DFT results

Task: estimate the LAK + Landauer transport result for the C-doped (11-22)[1-100] symmetric tilt grain boundary in hcp Ru (interstitial dopant, areal concentration 4.23×10¹⁸ m⁻²) (remark: the same calculation in r2SCAN missed its lab check on pure metals' clean boundaries; may not be converged).
Answer: specific resistance added to the clean boundary's 0.017 fΩ m², specific resistance 0.410 fΩ m², mean electron reflection probability 40.8 % and Landauer conductance per area 0.9956 ×10¹⁵ S/m²

Q: What does transition-state theory on rev-vdW-DF2//r2SCAN+rVV10 give for the reaction Si-H* + SiH2Cl2 → Si-Cl* + SiH3Cl on 2×1 reconstruction of the Si0.5Ge0.5 (100) surface terminated with one hydrogen per dimerized atom (1.22 nm² supercell, gas pressure 10 Pa) (remark: this method missed its lab check on sticking probabilities; one random arrangement of the alloy; with estimated vibrations)?
A: The log10 of the rate constant of the reaction from the adsorbed state in s⁻¹ (250 °C) is -0.8.

Q: What does LAK on r2SCAN geometries give for an In atom (bonded to 5 O at 2.05 to 2.18 Å) in a-InGaZnO4 obtained at a quenching rate of 3 K ps⁻¹ (defect-free, melt-quenched sample 3) (remark: such values missed their lab check, which had only other elements; a learned potential made the glass)?
A: The quadrupole coupling C_Q of ¹¹⁵In is 146 MHz.

Task: estimate the r2SCAN + SOC + Boltzmann transport with a constant mean free path result for HfOsSi (space group Ima2) (r2SCAN structure, axes c < a < b) (remark: not checked against measurements).
Answer: transverse orbital magnetoresistance Δρ/ρ (averaged over three axes, with field times mean free path at 100 T nm) 1.8 %, transverse orbital magnetoresistance Δρ/ρ (averaged over three axes, with field times mean free path at 1000 T nm) 40 %, longitudinal orbital magnetoresistance Δρ/ρ (averaged over three axes, with field times mean free path at 100 T nm) 0.56 % and longitudinal orbital magnetoresistance Δρ/ρ (averaged over three axes, with field times mean free path at 1000 T nm) 12 %

Task: estimate the r2SCAN+rVV10 result for 3L WSe2 (AbA/BcB/AbA) (stacking order: bottom → top, anions: uppercase, doping: symmetric dual gate, carrier temperature: 300 K, geometry: fixed) (remark: not checked against measurements).
Answer: share of the carriers on layer 1 from the bottom with 0.3×10¹³ holes per cm² 0.20, share of the carriers on layer 2 from the bottom with 0.3×10¹³ holes per cm² 0.60, share of the carriers on layer 3 from the bottom with 0.3×10¹³ holes per cm² 0.20, share of the carriers on layer 1 from the bottom with 0.3×10¹³ electrons per cm² 0.30, share of the carriers on layer 2 from the bottom with 0.3×10¹³ electrons per cm² 0.40 and share of the carriers on layer 3 from the bottom with 0.3×10¹³ electrons per cm² 0.30

Q: What does r2SCAN on r2SCAN+rVV10 geometries give for a free-standing (-111) slab of monoclinic (P21/c) ZrO2 with 6 cation layers (Sr-doped in the first subsurface cation layer, 1 Sr on Zr sites and 1 oxygen vacancy per 44 Å², unpassivated) (remark: not checked against measurements)?
A: The solution energy (taking up rock-salt SrO and giving off monoclinic ZrO2) is 1.168 eV per Sr and the change on doping in the vacuum-level step (face near the dopants minus far face) is -0.17 eV.

Q: What does r2SCAN give for an excess In atom in non-crystalline Ta2O5 (charge: +3, configurational average over supercells) (remark: a learned potential made the glass)?
A: The Bader charge of In (at the transition state of migration) is 1.98 e, the net spin moment (at the transition state of migration) is 0 μB, the distance from In to its nearest atom (at the transition state of migration) is 2.01 Å and the strain energy of the glass (at the transition state of migration) is 4.77 eV.

Task: estimate the optB88-vdW on rev-vdW-DF2 geometries result for an ordered monolayer of the aminosilane C15H35NSi (O-H* + R-SiMe2(NMe2) → O-SiMe2R* + HNMe2, R = undecyl) on α-Al2O3(0001) (hydroxylated, 15.3 μ-OH/nm²) (3.41 × 10¹⁴ molecules/cm², 2 per cell) (remark: this kind of calculation missed its lab check; such changes were mostly too negative).
Answer: change in work function on coating (the step in the vacuum level, with no band bending) 0.46 eV

Task: estimate the HSE06 on r2SCAN+rVV10 geometries result for 2H-MoSe2 (P63/mmc) with a substitutional Ta_Mo density of 6.7×10²⁰ cm⁻³ (4.17% of the Mo sublattice) (bulk layered material, ordered neutral dopants, lattice constants fixed at pristine r2SCAN+rVV10 values, SOC neglected) (remark: this method missed its lab check).
Answer: calculated change in the band gap on doping (between the host-like band edges) -0.061 eV

Q: What does r2SCAN+rVV10 give for tricarbonyl(trimethylenemethane)ruthenium adsorbed on a full inhibitor layer of 3-hexyne (bound by hexyne → C6H9* + ½ H2; 2.8 per nm²), less one molecule per cell, on TiN(100) (clean surface) (cell footprint 1.78 nm²) (remark: not checked against measurements; its electronic state is in doubt)?
A: The molecular adsorption energy (negative if bound) is -0.86 eV.

Q: What does CCSD(T)//PBE0-D3(BJ) give for the gas-phase reaction GeMe3(NC4H8) → GeMe3 + NC4H8 (NC4H8: pyrrolidino) (remark: not checked against measurements)?
A: The bond dissociation enthalpy at 298 K is 322.3 kJ/mol.

Q: What does PBEsol ΔSCF on HSE06 geometries give for an N atom (bonded to 1 H at 1.00 Å, 1 Al at 1.91 Å and 2 Ga at 1.97 Å; bonded to the added H; 3.9 Å into the Al0.25Ga0.75N from the interface at the N face (000-1) of GaN) at interstitial H (charge +1; 4.9 Å into the Al0.25Ga0.75N from the interface at the N face (000-1) of GaN) in a stack of pseudomorphic Al0.25Ga0.75N layer on a GaN(0001) substrate (remark: atoms' shifts narrowly missed their lab check; one small model of the interface; the alloy is an ordered stand-in; includes this model's interface dipole)?
A: The core-level N 1s binding-energy shift (relative to the mean line inside the GaN without the defect) is 1.06 eV, the initial-state part of the N 1s shift (relative to the mean line inside the GaN without the defect) is 0.54 eV and the final-state (screening) part of the N 1s shift (relative to the mean line inside the GaN without the defect) is 0.52 eV.

Q: What does ωB97M-V without VV10//ωB97X-D3(BJ) give for gaseous GaMeCl2 (name: dichloro(methyl)gallium) (remark: not checked against measurements)?
A: The mean static electronic polarizability is 10.2 Å³.

Task: estimate the RPBE//r2SCAN+rVV10 result for the ligand transfer F* + Hhfac → hfac* + HF, which hands hfac to the added Hf atom (originally bonded to 6 F) on HfF4 (100) with one HfF4 unit added (simulation cell with a 1.52 nm² cross-section parallel to the surface) (remark: r2SCAN+rVV10 missed its lab check on barriers; a lower path may exist).
Answer: activation barrier (from the adsorbed state) 0.96 eV, transition-state energy (relative to the separated reactants) 0.95 eV and reverse barrier (from the adsorbed products) -0.25 eV

Q: What does r2SCAN+rVV10//rev-vdW-DF2 give for the reaction Ni(tmeda)* → Ni* + tmeda* on Ni-terminated δ-Ni2Si(100) (axes b < a < c) (tmeda: tetramethylethylenediamine) (remark: the same calculation in rev-vdW-DF2 missed its lab check)?
A: The activation barrier from the adsorbed reactant is 1.01 eV.

Task: estimate the LAK on r2SCAN geometries result for a Zn atom (bonded to 4 O; 3.34 Å from the defect) at an O vacancy (charge 0; the missing O was bonded to 2 In and 2 Zn; nearest metals Zn at 1.5 Å, In at 1.9 Å, In at 2.4 Å, Zn at 2.6 Å and Zn at 3.0 Å) in a-InZnO (In:Zn = 1:3) (remark: such values missed their lab check; a learned potential made the glass; it may ionize in a larger cell; includes a lasting rearrangement of the glass).
Answer: quadrupole coupling C_Q of ⁶⁷Zn 22.0 MHz

Q: What does r2SCAN-D4//PBE0-D3(BJ) give for the gas-phase reaction Sn(tBu)(NMe2)3 + NH3 → Sn(tBu)(NH2)(NMe2)2 + HNMe2 (remark: not checked against measurements; the barrier from the reactants' complex may be much higher)?
A: The activation enthalpy at 298 K (one step, from separated reactants) is 25.3 kJ/mol.

Task: estimate the r2SCAN ΔSCF on r2SCAN+rVV10 geometries result for an N atom (in C9H17N2Zr; bonded to 2 C and Zr; N-C 1.44 to 1.45 Å, N-Zr 2.05 Å) of reacted ZrCp(NMe2)3 (split into C9H17N2Zr (on O) and C2H6N (on Si)) on dried amorphous SiO2, with strained, exposed Si and 1.4 free OH per nm² (coverage 0.69 per nm²) (remark: its lab check passed, but had no case like this; one small patch, and a learned potential made the glass; the surface is metastable, as it has a lower form; other products may be lower).
Answer: core-level N 1s binding energy (from the vacuum level of the adsorbate-free surface, calibrated to one measured line) 402.90 eV

Q: What does B2GP-PLYP-D3(BJ)//ωB97X-D3(BJ) give for the dissociative attachment of a free electron to GeHBr2 (gas phase, products GeBr2⁻ and H) (remark: not checked against measurements)?
A: The thermochemical threshold energy at 0 K is -0.30 eV.

Task: estimate the r2SCAN+rVV10 with HSE06 band edges result for Sr substituting for W in 2H-WS2 (space group P6_3/mmc, no. 194) (remark: a further charge may be stable).
Answer: highest stable charge 0.00 e

Task: estimate the HSE06 ΔSCF on r2SCAN+rVV10 geometries result for a surface Hf atom (bonded to 5 O, and to F of the adsorbate; 1.2 Å below the adsorbate-free surface's top heavy atom) beside reacted ClF3 (split into ClF (on O) and 2 × F (on Hf)) on pristine (-111) facet of m-HfO2 (at a coverage of 0.76/nm²) (remark: its lab check passed, but had no case like this; other products may be lower; less sure for a transition metal in a compound).
Answer: core-level Hf 4f7/2 binding-energy shift (relative to the substrate's own line) 0.39 eV

Q: What does r2SCAN + SOC + Boltzmann transport with a constant mean free path give for Zn4Pt4La3 (space group Immm, no. 71) (r2SCAN-optimized geometry with lattice parameters a < b < c) (remark: the same calculation in r2SCAN missed its lab check; the mean Hall coefficient's sign depends on the scattering that is assumed; so anisotropic that a polycrystal's value can lie far from the mean)?
A: The ordinary weak-field Hall coefficient at 295 K (negative if electron-like) (field along a) is 2.63 ×10⁻¹⁰ m³/C, the ordinary weak-field Hall coefficient at 295 K (negative if electron-like) (field along b) is -0.445 ×10⁻¹⁰ m³/C, the ordinary weak-field Hall coefficient at 295 K (negative if electron-like) (field along c) is -3.25 ×10⁻¹⁰ m³/C and the ordinary weak-field Hall coefficient at 295 K (negative if electron-like) (averaged over directions) is -0.353 ×10⁻¹⁰ m³/C.

Q: What does HSE06 give for CoYSi2 (space group Cmcm, no. 63) (at the r2SCAN equilibrium geometry, lattice constants ordered c < a < b)?
A: The ballistic conductance per area (across the (001) plane) is 0.745 ×10¹⁵ S/m², the ballistic conductance per area (across the (100) plane) is 0.624 ×10¹⁵ S/m², the ballistic conductance per area (across the (010) plane) is 0.306 ×10¹⁵ S/m², the ballistic conductance per area (across the (110) plane) is 0.613 ×10¹⁵ S/m², the ballistic conductance per area (across the (101) plane) is 0.689 ×10¹⁵ S/m² and the ballistic conductance per area (across the (011) plane) is 0.730 ×10¹⁵ S/m².

Task: estimate the harmonic transition-state theory on r2SCAN+rVV10//rev-vdW-DF2 result for the reaction Nb(CH3)* + H* → Nb* + CH4* on Si-terminated NbSi2(10-12) (remark: the same calculation in rev-vdW-DF2 missed its lab check on barriers; the surface itself rearranges; the saddle is only one stage's, and another may be higher; DFT didn't follow the whole path).
Answer: log10 of the forward rate constant in s⁻¹ (200 °C, per site at unit coverages) 1.9, log10 of the forward rate constant in s⁻¹ (300 °C, per site at unit coverages) 3.7, log10 of the forward rate constant in s⁻¹ (400 °C, per site at unit coverages) 5.0 and log10 of the backward rate constant in s⁻¹ (300 °C, per site at unit coverages) 5.2

Q: What does r2SCAN give for the perfect dislocation of 60° character in ZnSe (space group F-43m, no. 216) (b = 1/2⟨110⟩, line direction ⟨110⟩, slip plane (111), lowest-energy core found, periodic dislocation dipole, core separation 19 Å) (remark: not checked against measurements; the cell has little or no gap, so it may not be converged)?
A: The shortest Zn-Se bond (at the Se core) is 2.37 Å and the longest Zn-Se bond (at the Se core) is 2.68 Å.

Task: estimate the r2SCAN ΔSCF on r2SCAN+rVV10 geometries result for a C atom (in CO; bonded to O, and to 3 Mo of the surface) of reacted tricarbonyl(2,3-dimethylbutadiene)ruthenium (split into C8H10O2Ru (on Mo and O) and CO (on Mo)) on Mo(110), with half a layer of O in threefold hollows (2×1) (coverage 0.89 per nm²) (remark: not checked against measurements; other products may be lower).
Answer: core-level C 1s binding-energy shift (relative to C bonded to O and Ru in gaseous Ru(dmbd)(CO)3, after adding the adsorbate-free surface's work function) -2.61 eV, initial-state part of the C 1s shift (relative to C bonded to O and Ru in gaseous Ru(dmbd)(CO)3, after adding the adsorbate-free surface's work function) 0.44 eV and final-state (screening) part of the C 1s shift (relative to C bonded to O and Ru in gaseous Ru(dmbd)(CO)3, after adding the adsorbate-free surface's work function) -3.05 eV

Task: estimate the rev-vdW-DF2//r2SCAN+rVV10 result for the etch step (*N)3Si(NH2) + HF(g) + H2O(g) → (*N)2SiF(NH2) + *NH + H2O(g) (HF breaking the Si-N back bond, with H2O as the proton's relay) on amorphous Si3N4 functionalized with NH2 (4.3/nm²) and NH (4.3/nm²) (Si site with initial Si-N bond lengths of 1.72, 1.75, 1.77 and 1.77 Å, cleavage of the 1.77 Å bond, 1.16 nm² surface cell) (remark: not checked against measurements; its edge-sharing tetrahedra may be unusually reactive; one patch of a glass that a learned potential made; one site of one small amorphous model; the surface is metastable, as it has a lower form).
Answer: reaction energy (from the separated reactants to the separated products) -1.04 eV, reaction energy (from the separated reactants to the adsorbed products, before desorption) -1.45 eV and desorption energy of the gaseous product 0.41 eV

Task: estimate the ωB97M-V/SMD//B3LYP-D4 with no outer waters result for [InCl2(H2O)4]⁺(aq) (six-coordinate octahedral, total spin 0).
Answer: HOMO energy -10.582 eV, LUMO energy (may be a diffuse state) -0.055 eV, continuum solvation energy -423.1 kJ/mol and dipole moment (about the center of mass) 18.43 D

Q: What does PBEsol give for the band of the symmetric C-H stretch of CH3 bonded to Si (one mode per cell) at the reacting site after the step SiH3CH3(g) → SiH2CH3* + H* (at neighbouring atoms of two dimers in one row (bare Si and bare Ge)) on bare silicon (001) surface with a 2×1 reconstruction (cell covering 2.4 square nanometres) (remark: the product may have lower forms)?
A: The mean length of the stretching bonds is 1.104 Å.

Task: estimate the ωB97M-V//ωB97X-D3(BJ) result for gaseous BH3(NCMe) (name: (acetonitrile)trihydridoboron).
Answer: H 1s share of the orbital emptied by vertical ionization 49 %, B 2p share of the orbital emptied by vertical ionization 35 %, C 2p share of the orbital emptied by vertical ionization 9 %, share of the orbital emptied by vertical ionization that lies outside the free atoms' occupied shells 5 % and root-mean-square radius of the orbital emptied by vertical ionization 1.6 Å

Q: What does DLPNO-CCSD(T)/CBS//B3LYP-D4 plus ωB97M-V/SMD solvation give for the aqueous cleavage of the Si-F bond of Si(OH)2F-F by acid hydrolysis with H3O⁺ (3 further explicit waters, etchant at 1 mol/L, an alternative to the lowest path found, associative path) (remark: this method missed its lab check; probably too high, as the hydronium must stay beside the bond)?
A: The Gibbs energy barrier at 25 °C (largest rise from the reactants or any minimum reached first) is 102.9 kJ/mol.

Task: estimate the rev-vdW-DF2 result for AlH(CH3)2(ads) → Al(CH3)2(ads) + H(ads) on IrAl(110) with mixed Al/Ir termination (remark: this method missed its lab check; it probably has a faster way to split).
Answer: energy of the transition state relative to the gas-phase reactant -2.55 eV